Calculated properties

r²SCAN predicts that orthorhombic Au3 Pd4(110) surface (space group Immm) (11.4 Å film) has a work function Φ of 5.36 eV. HSEsol predicts that AlB2-type MgB2(10-11) surface (10.6 Å film) has a work function Φ of 3.48 eV. HISS predicts that the (110) surface of MnCo4Al5 (space group P4/mmm) (6.0 Å film) (remark: doubtful) has a work function Φ of 4.59 eV. r²SCAN gives a sheet of NiCO5 (space group P1) (2 layers) (remark: doubtful: the run may have ended in a false, metastable or unconverged electronic or spin state) a work function Φ of 5.11 eV. PBEsol+SOC predicts that a (0001) slab of Co1 Ru4 (about 11 Å thick ({111} on the underlying cubic axes), with Cu for the outermost Ru) has a work function Φ of 4.90 eV. HSE gives orthorhombic Au1 Nb1 Ru1(100) surface (space group Cmcm) (4.6 Å film) a work function Φ of 4.30 eV. r²SCAN gives monoclinic N2 O3 Zr8(110) surface (space group C2/m) (11.0 Å film) a work function Φ of 3.13 eV. TASK gives a (0001) film of La2Pd6P (about 11 Å thick (on the ordered crystal's own axes)) a work function Φ of 3.73 eV. HISS gives tetragonal Co2 Fe1 Ni1(110) surface (space group P4mm) (5.2 Å film) a work function Φ of 4.25 eV. r²SCAN gives tetragonal B2 Hf1 Ni2(100) surface (space group I4/mmm) (6.8 Å film) a work function Φ of 4.50 eV. r2SCAN+rVV10 predicts that tetragonal Ba1 Co1 Mn1 P2(100) surface (space group I-4m2) (3.8 Å film) has a work function Φ of 3.85 eV. LDA predicts that rhombohedral C1 Cr1 N1 Zr1(11-20) surface (space group R3m) (6.3 Å film) (remark: not the ground state) has a work function Φ of 3.59 eV. LDA predicts that the (100) surface of BaRuP (space group P4/nmm) (4.0 Å film) has a work function Φ of 3.73 eV. r2SCAN+SOC predicts that monoclinic C1 Si3 Sn2(010) surface (space group Cm) (5.8 Å film) has a work function Φ of 4.93 eV. GGA-PBEsol gives rhombohedral F1 Ge1 Sr1(11-20) surface (space group R-3m) (6.1 Å film) (remark: doubtful) a work function Φ of 3.01 eV. r2SCAN+D3(BJ)-ATM predicts that monoclinic Au2 Ca5(001) surface (space group C2/c) (7.6 Å film) has a work function Φ of 2.81 eV. r2SCAN+rVV10 predicts that hexagonal Cr2 W1(10-10) surface (space group P63/mmc) (8.2 Å film) has a work function Φ of 4.63 eV. GAM gives the (110) surface of AuAl8 (space group I4/mmm) (12.0 Å film) a work function Φ of 4.40 eV. GGA-PBEsol predicts that rhombohedral Ni2 Pt1 Si4(11-20) surface (space group R-3m) (9.2 Å film) has a work function Φ of 4.95 eV. HISS gives tetragonal Ag2 B1 Ba1 Se4(100) surface (space group I-42m) (17.0 Å film) a work function Φ of 5.73 eV. LDA gives tetragonal Al4 Co1 Ru3(100) surface (space group I4/mmm) (10.4 Å film) a work function Φ of 5.03 eV. vdW-DF3-opt2 gives a (11-20) slab of Ba6 Pd2 Zn1 (about 8 Å thick (on the ordered crystal's own axes), with Ca for the outermost Ba) a work function Φ of 2.74 eV. r²SCAN gives a (110) slab of Fe5 O8 (about 10 Å thick, with Se for the outermost O) (remark: doubtful) a work function Φ of 6.09 eV. GGA-PBEsol gives the (11-20) surface of BaPd2Ga (space group P63/mmc) (8.8 Å film) a work function Φ of 3.21 eV.